Calculated properties

Task: estimate the r2SCAN result for W in Im3̄m, no. 229.
Answer: DOS within ~0.4 eV of EF 0.429 states/eV per atom

Task: estimate the r2SCAN result for CoNi₄Pd₄ in I4/mmm, no. 139.
Answer: magnetic moment per atom 0.73 Bohr magnetons per atom

Q: What does HSE06 give for the (101̄0) surface plane of Ta₄W₅ in P3̄m1, no. 164 (15.7 Å slab)?
A: The DOS within ~0.2 eV of EF is 0.664 states/eV per atom.

Task: estimate the HSE06 result for neutral arsenic on the antimony site (site 3 of 3) in Al₇As₄Sb₃ in Cm, no. 8 (vs. pure elements, 28 atoms/cell).
Answer: energy of formation -0.68 eV

Q: What does r2SCAN give for a substitutional scandium impurity at the niobium site (next to 2 Al, 6 Mo and 6 Nb) in AlMo₅Nb₆ in C2/m, no. 12 (1 of 12 replaced)?
A: The unit-cell parameter a is 7.905 Å, the b is 13.75 Å, the unit-cell edge length c is 4.533 Å, the average distance from the impurity site to the 14 nearest atoms is 3.001 Å and the relative variation of the volume per atom is 0.470 %.

Task: estimate the r2SCAN result for a substitutional arsenic impurity at the sulfur site (next to 1 Cu and 3 Sc) in CuS₈Sc₄Y in R3m, no. 160 (1 of 16 replaced).
Answer: substitutional energy 2.82 eV

Q: What does PET-OMat-S (machine-learned potential) give for a substitutional lutetium impurity at the titanium site in baddeleyite-type O₂Ti (1 of 8 replaced)?
A: The substitutional energy is 0.32 eV.

Task: estimate the rev-vdW-DF2 result for a neutral Rh vacancy (4-fold site) in ScRh6As4 in P-6m2 (33-atom cell).
Answer: DOS within ~0.4 eV of EF 0.535 states/eV per atom

Task: estimate the PET-OMat-S (machine-learned potential) result for the (101) surface of MoNi4 in I4/m (11.9 Å film).
Answer: E_surf 2.75 J/m2

Q: What does LDA give for the (110) surface of MnNi2Al3 in P4/mmm (4.0 Å film)?
A: The DOS within ~0.2 eV of EF is 0.628 states/eV per atom, the spin polarization near the Fermi level is -20.85 % and the highest spin magnetic moment among all atomic sites is 3.470 μ_B.

Task: estimate the r2SCAN result for Pt substituting for Cu in Pd5AuCu2 in I4/mmm (1 in 8).
Answer: unit-cell parameter a 5.456 Å, unit-cell edge length c 7.832 Å, average distance from the impurity site to the 12 nearest atoms 2.768 Å and relative variation of the volume per atom 0.753 %

Q: What does r2SCAN+D3(BJ) give for PdSe₄Sn in P2/m, no. 10?
A: The average interlayer distance d is 5.588 Å.